DFT-HSE06 gives amorphous indium zinc oxide (1:5 In:Zn) with one O replaced by F (at an O site with original bond lengths of 2.02, 2.04 and 2.05 Å (Zn–O) and 2.30 Å (In–O)) (remark: a learned potential made the glass; not checked against measurements; one site in one model) a Fermi level, counted upwards from the conduction band minimum, at which the ion takes two electrons and parts into a neutral O vacancy and a distant ion (charge +1) of 0.66 eV. DD-PBE0 predicts that amorphous indium gallium oxide (1:5 In:Ga) with one O replaced by Cl (at an O site with original bond lengths of 1.91, 2.06 and 2.07 Å (Ga–O) and 2.33 Å (In–O)) (remark: a learned potential made the glass; not checked against measurements; one site in one model; includes a lasting rearrangement of the glass) has a Fermi level, counted upwards from the conduction band minimum, at which the ion takes two electrons and parts into a neutral O vacancy and a distant ion (charge +1) of 0.06 eV. DD-PBE0 predicts that the chlorine-on-oxygen substitutional defect in amorphous indium-gallium-zinc oxide (In:Ga:Zn molar ratio of 1:4:1) (fourfold oxygen site, bonds of 1.96 and 1.98 Å to Zn, 2.02 Å to Ga and 2.17 Å to In before defect formation) (remark: a learned potential made the glass; not checked against measurements; one site in one model) has a Fermi level, counted upwards from the conduction band minimum, at which the ion takes two electrons and parts into a neutral O vacancy and a distant ion (charge +1) of -0.07 eV. DD-PBE0 predicts that Cl on O's site in amorphous InGaZnO4 (at an O site originally bonded to Ga at 1.83 Å, Ga at 1.85 Å, Zn at 1.96 Å) (remark: a learned potential made the glass; not checked against measurements; one site in one model) has a Fermi level, counted upwards from the conduction band minimum, at which the ion takes two electrons and parts into a neutral O vacancy and a distant ion (charge +1) of 0.17 eV. DD-PBE0 predicts that the fluorine-on-oxygen substitutional defect in amorphous indium-gallium-zinc oxide (In:Ga:Zn molar ratio of 2:3:1) (site-averaged) (remark: a learned potential made the glass; not checked against measurements; some of the neutral vacancies are shallow in r2SCAN, and may ionise in a larger cell) has a Fermi level, counted upwards from the conduction band minimum, at which the ion takes two electrons and parts into a neutral O vacancy and a distant ion (charge +1) of 0.03 eV. DD-PBE0 gives the fluorine-on-oxygen substitutional defect in amorphous indium-gallium-zinc oxide (In:Ga:Zn molar ratio of 1:1:4) (O site originally coordinated by Ga (1.82 Å) and two Zn (1.90 and 1.94 Å)) (remark: a learned potential made the glass; not checked against measurements; one site in one model) a Fermi level, counted upwards from the conduction band minimum, at which the ion takes two electrons and parts into a neutral O vacancy and a distant ion (charge +1) of 0.19 eV. HSE06 (relaxed in HSE06) predicts that the fluorine-on-oxygen substitutional defect in amorphous indium-gallium-zinc oxide (In:Ga:Zn molar ratio of 3:1:2) (site-averaged) (remark: a learned potential made the glass; not checked against measurements; the sites that gave a value needn't be typical; some of the neutral vacancies are shallow in r2SCAN, and may ionise in a larger cell) has a Fermi level, counted upwards from the conduction band minimum, at which the ion takes two electrons and parts into a neutral O vacancy and a distant ion (charge +1) of 0.57 eV. HISS predicts that F on O's site in amorphous In-Ga-Zn oxide (In:Ga:Zn = 1:1:2) (at an O site originally bonded to Zn at 1.98 Å, In at 2.11 Å, Zn at 2.13 Å, In at 2.21 Å) (remark: a learned potential made the glass; not checked against measurements; one site in one model) has a Fermi level, counted upwards from the conduction band minimum, at which the ion takes two electrons and parts into a neutral O vacancy and a distant ion (charge +1) of 0.41 eV.